Computed values

zinc-blende InP (F-43m), at 3 GPa | HSE06@PBE | calculated Eg^dir 1.587 eV; vs observed: InP (F-43m) at ambient pressure: band gap 1.35 eV (300 K)